- GaMgF₅ [C2/c, no. 15]: r2SCAN formation energy -3.3 eV/atom
- GaScZnO₄ [P2/m, no. 10], no spin: r2SCAN formation energy -2.6 eV/atom
- Ga₂InO₄F [R3m, no. 160]: r²SCAN+rVV10 formation energy -2.0 eV/atom
- GaTi₈C₄ [I4/m, no. 87]: r2SCAN formation energy -0.8 eV/atom